Formula  Symmetry  Method  Reflectivity at 450 nm [%]  Reflectivity at 550 nm [%]  Reflectivity at 633 nm [%]  Reflectivity at 650 nm [%]
tetragonal Zr10RhSnSb4  I422  r2SCAN meta-GGA  41  45  52  53
cubic In8IrO8  Fm-3m  r2SCAN meta-GGA  27  19  15  16
tetragonal Ba2Au4Zn3Ge  P-4m2  r2SCAN meta-GGA  68  65  71  69
tetragonal LaAg6Ga2  P4/mmm  r2SCAN meta-GGA  64  66  69  70
orthorhombic Y5Si2Sb2  Cmce  r2SCAN+rVV10  37  43  46  46
orthorhombic Ti2Pt8Si  Immm  r2SCAN meta-GGA  60  59  57  57
tetragonal Ni2Rh2GeSi  P4mm  r2SCAN meta-GGA  44  47  49  49
Ti2Zn  Cmcm  r2SCAN meta-GGA  52  56  57  57
orthorhombic La3HfP4  Cmmm  r2SCAN meta-GGA  36  35  35  34
hexagonal Ti4C3Sb  P6_3/mmc  r2SCAN meta-GGA  44  46  52  53
tetragonal La2Au4Ga3Ge  P-4m2  r2SCAN meta-GGA  49  57  60  59
Cu3Au-type Mn3Ge  -  r2SCAN meta-GGA  50  57  53  52
trigonal Pd13Tl9  P-3m1  r2SCAN meta-GGA  52  58  62  63
La2RhPt7P  Amm2  r2SCAN meta-GGA  53  58  61  61
Sc3Pd4In4  Immm  r2SCAN meta-GGA  45  54  60  61
orthorhombic Hf2PdPt3  Pmc2_1  r2SCAN meta-GGA  43  49  55  56